crystal  space group  method  result
lithium cobalt oxide (LiCo₂O₄)  P2/m  r2SCAN  enthalpy of formation -1.48 eV/atom
mercury scandium fluoride (HgSc₂F₆)  Fd3̄m  DD-RSH-CAM with spin-orbit coupling  theoretical minimum direct energy gap less the fundamental gap with the dielectric-dependent range-separated hybrid DD-RSH-CAM 0.23 eV
cesium hexafluorocobaltate(IV)  Fm3̄m  r2SCAN+U  shear modulus 7 GPa; Young's modulus E 19 GPa
Ba5Nb5O14  P2/m  r2SCAN  ρ_calc 6.63 g/cm³; decomposition energy ΔE_d (compound minus competing phases) 69 meV atom⁻¹; E_coh 6.39 eV/atom; electronic DOS g(E_F) 0.26 per eV per atom